r²SCAN with spin–orbit coupling run on Ca3Mg2Cu2As4 in P-3m1, no. 164 finished: SOC-induced valence-band spin splitting = 0.00 meV, valence-band spin-splitting strength α_v = 0.00 eV Å, conduction band spin-splitting energy = 0.00 meV, conduction-band spin-splitting constant α = 0.00 eV Å
DFT (r2SCAN) run on Ca8Ag2Au in C2/m, no. 12 finished: compression modulus = 24 GPa
r²SCAN+rVV10 run on Ni2Te3Se in C2/m, no. 12 finished: zz component of the Se electric-field-gradient tensor in its principal axis system = 3.06 ×10²¹ V/m², electric field gradient asymmetry η at the selenium nucleus = 0.38
DFT (r2SCAN) run on FeNi2P in Pnma, no. 62 finished: average Bader charge of Fe = 0.70 e, average Bader charge of Ni = -0.03 e, average Bader charge of P = -0.63 e
DFT (r2SCAN) run on Sr11Os4O24 in C2/c finished: distance to the convex hull = 0.0 meV per atom, E_coh per atom = 5.49 eV atom⁻¹, crystallographic density D_x = 6.39 g/cm³, E_form (SOC) = -2.404 eV atom⁻¹
DFT (r2SCAN) run on Ti2PdN in P63/mmc, no. 194 finished: average Bader charge of Ti = 1.52 e, average Bader charge of Pd = -1.17 e, average Bader charge of N = -1.88 e
DFT (r2SCAN) run on ScTiPdPt in F-43m, no. 216 finished: electron occupation of the 3d subshell per scandium atom = 1.8, centre of gravity of the occupied Sc 3d states with respect to the Fermi energy = -3.03 eV, electron occupation of the 3d subshell per titanium atom = 2.8, centre of gravity of the occupied Ti 3d states with respect to the Fermi energy = -2.22 eV, electron occupation of the 4d subshell per palladium atom = 9.3, centre of gravity of the occupied Pd 4d states with respect to the Fermi energy = -3.79 eV
DFT (r2SCAN) run on Y2RhSe in Cmcm, no. 63 finished: reflectance (λ = 450 nm) = 35 %, reflectance (λ = 550 nm) = 44 %, reflectance (λ = 633 nm) = 49 %, reflectance (λ = 650 nm) = 48 %